Simulation summary

compound	system	theory	remark	EA [eV]
Sc2Te3 (scandium(III) telluride)	nanosheet	HSE06	-	4.47
ordered HfNCl0.75Br0.25	nanosheet	PBE	doubtful	3.99
Ga2SeS	sheet, +2% uniaxial strain along a shortest lattice vector	revTPSS	doubtful	3.94
ScSbSTe2	nanosheet	LDA	doubtful	4.50